When Al on C's site in 4H-SiC (P63mc) (on the hexagonal site of C, net spin 2 μB at charge +1 and 1 μB at charge 0) is calculated with HSE06 + one-dimensional multiphonon theory (remark: the same atoms are lower as another defect; the spin is unsure; from an extrapolated curve; other routes probably dominate; such values missed their lab check badly, and real capture can be far faster), the electron capture cross section by direct multiphonon emission at 300 K for the defect in charge state +1 is 1.8e-23 cm², the electron capture cross section by direct multiphonon emission at 150 K for the defect in charge state +1 is 1.6e-23 cm², the electron capture cross section by direct multiphonon emission at 450 K for the defect in charge state +1 is 4.7e-23 cm², the electron trapping coefficient at 300 K via direct multiphonon emission, trap charge state +1 prior to capture is 3.6e-16 cm³/s, the Eσ for electron capture near 300 K, initial charge state q = +1 is 0.04 eV and the direct non-radiative multiphonon capture cross-section for holes at 300 K, defect initially in charge state 0 is 1.1e-18 cm².
We ran r2SCAN + one-dimensional multiphonon theory with HSE06 coupling on a Mn-on-Si substitution (Mn_Si) in disilicon dinitride oxide (Cmc21) (net spin 4 μB at charge -1 and 5 μB at charge -2) (remark: such values missed their lab check badly, and real capture can be far faster) and found that its electron capture cross section by direct multiphonon emission at 300 K for the defect in charge state -1 is 2.4e-21 cm².